Calculated properties

terbium oxytelluride in I4/mmm, tetragonal; r²SCAN; mean longitudinal optical phonon energy 32 meV
AuIrS2 in P63/mmc, hexagonal; r²SCAN; mean longitudinal optical phonon energy 13 meV
LiSb3O8 in P21/c, monoclinic; r²SCAN; mean longitudinal optical phonon energy 73 meV
Cu3TaTe3Se in R3m, rhombohedral; r2SCAN+rVV10 and r2SCAN; mean longitudinal optical phonon energy 21 meV